| Formula | Space group | System | Method | Result |
|---|---|---|---|---|
| Ga2AlAsSb2 | P3m1 | +1.5% equibiaxial strain in (0001), other strain components zero | PBEsol | ⟨dNN⟩ 2.577 Å; minimum first-shell coordination distance d_min of Sb 2.641 Å; maximum distance from Sb to its first-shell neighbors 2.663 Å |
| zirconia | P42/nmc | - | PBEsol | elastic stiffness constant C11 372.6 GPa; elastic stiffness constant C12 223.3 GPa; elastic stiffness constant C13 65.36 GPa; elastic stiffness constant C33 311.5 GPa; elastic stiffness constant C44 34.14 GPa |